compound  symmetry  case  theory  remark  result
interstitial O in amorphous In-Ga-Zn oxide (In:Ga:Zn = 1:3:2)  -  charge -1, with O bonded to Zn at 1.97 Å, Ga at 1.99 Å, In at 2.14 Å  r²SCAN  a learned potential made the glass  Bader charge of that O -0.96 e
substitutional Ti at a lattice site 4.6 Å below the stepped Ir(211) surface  -  -  rev-vdW-DF2  -  height of Ti above the clean surface's top atoms -4.59 Å; displacement of Ti from the lattice site 0.02 Å; distance from Ti to the nearest Ir 2.69 Å; Bader charge of Ti 1.43 e; largest displacement of a host atom 0.03 Å
amorphous In-Ga-Zn oxide (In:Ga:Zn = 1:3:6)  -  Ga atom (bonded to 4 O; 3.81 Å from the defect) at an O vacancy (charge 0; the missing O was bonded to 1 Ga and 3 Zn; nearest metals Zn at 1.5 Å, Ga at 1.5 Å, Zn at 2.0 Å, Zn at 2.3 Å and Zn at 3.4 Å)  LAK on r²SCAN geometries  such values missed their lab check; a learned potential made the glass  quadrupole coupling C_Q of ⁷¹Ga 16.3 MHz
gaseous BMe2(NH3)  -  name: amminedimethylboron  CCSD(T)//ωB97X-D3(BJ)  not checked against measurements  vertical ionization energy 5.48 eV; adiabatic ionization energy 4.59 eV
ordered In0.125Al0.875N  Cm, monoclinic  aluminum-site zirconium (Zr_Al), alloy with ordered site occupancy, 4b crystallographic site with 4 adjacent nitrogen atoms, 1.90 Å away on average  HSE06  this method missed its lab check on levels  emission width at 300 K (hole capture at charge 0) 0.62 eV
clean Ru(0001) surface  -  surface Ru atom (bonded to 9 Ru, and to N and Hf of the adsorbate; 0.1 Å above the adsorbate-free surface's top heavy atom; one of 2 alike) beside the adsorbed product of the step Hf(NMe2)4 → Hf(NMe2)3* + NMe2*, adsorbate coverage of 0.99 per nm²  RPBE ΔSCF on r²SCAN+rVV10 geometries  its lab check passed, but had no case like this; the product may have lower forms  core-level Ru 3d5/2 binding energy (from the Fermi level, calibrated to one measured line) 279.81 eV; core-level Ru 3d5/2 binding-energy shift (relative to the substrate's own line) -0.18 eV
4H-silicon carbide  -  silicon-site copper (Cu_Si), hexagonal Si site, spin moment 1 μB in charge state -2 and 0 μB in charge state -3  r²SCAN  such barriers missed their lab check, and real ones can be far lower  classical capture barrier from the configuration-coordinate curves (electron capture at charge -2) 0.00 eV; Marcus capture barrier (electron capture at charge -2) 0.00 eV
amorphous InGaZnO4  -  In atom (bonded to 5 O; 3.78 Å from the defect) at an O vacancy holding one H (charge +1; as H on metal; the missing O was bonded to 2 In and 1 Ga; nearest metals Ga at 1.9 Å, In at 2.1 Å, In at 2.7 Å, In at 3.5 Å and In at 3.6 Å)  r²SCAN  not checked against measurements; a learned potential made the glass; without the cell's charged background, about 0.2 eV higher per unit of positive charge; with the core hole its sign may differ  initial-state In 1s binding-energy shift (relative to its element's mean in the defect-free film) 0.28 eV; initial-state In 1s binding-energy shift (relative to the same atom without the defect) 0.08 eV
reaction TiCpCl3* + H* → TiCl3* + CpH* on Si-terminated TiSi(210) (axes b < c < a)  -  -  rev-vdW-DF2  this method missed its lab check; the saddle is only one stage's, and another may be higher; a lower path, on which other bonds change too, may exist; a much lower path may exist; DFT didn't follow the whole path  activation barrier from the separately adsorbed reactants 1.41 eV
surface-bound PF3 on IrSi (011) in the b < a < c axis setting, Si-terminated  -  -  RPBE//rev-vdW-DF2  the same calculation in rev-vdW-DF2 missed its lab check on binding energies  harmonic free energy of adsorption at 10 Pa (200 °C) 0.58 eV; harmonic free energy of adsorption at 10 Pa (300 °C) 0.83 eV; harmonic free energy of adsorption at 10 Pa (400 °C) 1.07 eV
(0001)-oriented LaF3 surface  -  ligand transfer F* + Si(CH3)4 → CH3* + SiF(CH3)3, which hands CH3 to a top La atom (originally bonded to 9 F), A = 1.33 nm² per surface cell  rev-vdW-DF2//r²SCAN+rVV10  not checked against measurements; other bonds change too  reaction energy (from the separated reactants to the separated products) 1.38 eV; reaction energy (from the separated reactants to the adsorbed products, before desorption) 1.42 eV
the gas-phase reaction Ge(iPr-amd)2 + H2O → Ge(OH)(iPr-amd) + HiPr-amd  -  iPr-amd: N,N'-diisopropylacetamidinato  transition-state theory on ωB97M-V//PBE0-D3(BJ)  not checked against measurements; the reactants first form a complex; the barrier from the reactants' complex may be much higher  log10 of the rate per molecule in s⁻¹ under 100 Pa of the co-reactant (200 °C) 1.9; log10 of the rate per molecule in s⁻¹ under 100 Pa of the co-reactant (300 °C) 2.0; log10 of the rate per molecule in s⁻¹ under 100 Pa of the co-reactant (400 °C) 2.0
α-cristobalite SiO2(101) with 2.4 OSiMe3 and 2.4 OH per nm²  -  F atom (in CHF2; bonded to C; one of 2 alike) of reacted CF2 (turned into CHF2 (with H from the slab, on C)), coverage 0.61 per nm²  r²SCAN+rVV10  one of several forms of this termination; other products may be lower  bond length F-C 1.37 Å; height above the adsorbate-free surface's top heavy atom 0.2 Å
gaseous MoCl5(AsH3)  -  name: (arsine)pentachloromolybdenum  ωB97X-D3(BJ)  -  shortest Mo-Cl distance (center to ligand) 2.212 Å; longest Mo-Cl distance (center to ligand) 2.304 Å; Mo-As distance 2.623 Å; smallest As-Mo-Cl angle 76 degrees; largest As-Mo-Cl angle 174 degrees; smallest Cl-Mo-Cl angle 87 degrees
CH3CCH adsorbate on an ε-TaN(10-11) slab with N termination  -  -  detailed balance with unit sticking on r²SCAN+rVV10//rev-vdW-DF2  the same calculation in rev-vdW-DF2 missed its lab check on binding energies  log10 of the desorption rate constant in s⁻¹ (200 °C) -23.0; log10 of the desorption rate constant in s⁻¹ (300 °C) -15.9; log10 of the desorption rate constant in s⁻¹ (400 °C) -10.9
dysprosium-doped HfO2 in the polar Pca2_1 phase, Dy on 12.5% of cation sites with compensating V_O on 3.12% of O sites  -  zero pressure, single Hf28Dy4O62 SQS realization, lowest switching path found with all atoms free to move independently, 32 f.u.  PBEsol  not checked against measurements  switching barrier 34.7 meV per formula unit